ZrO2 (Pca21), -1.2% uniaxial strain along [100] by MACE-MPA-0 (machine-learned potential) → energy relative to the unstrained cell 1.468 meV/atom, uniaxial stress, positive in tension -3.367 GPa
TiZrBa2O6 (P4/mmm), (110) biaxial strain, ε = +2% by rigid-ion Morse (force field) → energy relative to the unstrained cell 11.07 meV/atom, mean in-plane stress, positive in tension 6.213 GPa
Zn3SSeTe (P3m1), (0001) biaxial strain, ε = +0.75% by PET-OMat-S (machine-learned potential) → energy relative to the unstrained cell 0.875 meV/atom, mean in-plane stress, positive in tension 0.766 GPa
ordered Ge0.25Si0.75 (R3m), [0001] axis strained uniaxially by -2.4% by PET-OMat-S (machine-learned potential) → energy relative to the unstrained cell 6.240 meV/atom, uniaxial stress, positive in tension -3.936 GPa
Co7NiSi8 (R3), +1.5% biaxial strain in the (0001) plane by GFN1-xTB (tight binding) → energy relative to the unstrained cell 4.245 meV/atom, mean in-plane stress, positive in tension 3.538 GPa
cubic BaTiO3 (Pm-3m), +1% biaxial strain in the (001) plane by rigid-ion Morse (force field) → energy relative to the unstrained cell 1.612 meV/atom, mean in-plane stress, positive in tension 1.986 GPa
hexagonal tungsten trioxide (P6/mmm), [0001] axis strained uniaxially by +1.6% by PET-OMAD-S (machine-learned potential) → energy relative to the unstrained cell 6.360 meV/atom, uniaxial stress, positive in tension 8.270 GPa
RbCs3ClI3 (R-3m), (10-10) biaxial strain, ε = +2% by PBEsol → energy relative to the unstrained cell 2.519 meV/atom, mean in-plane stress, positive in tension 0.465 GPa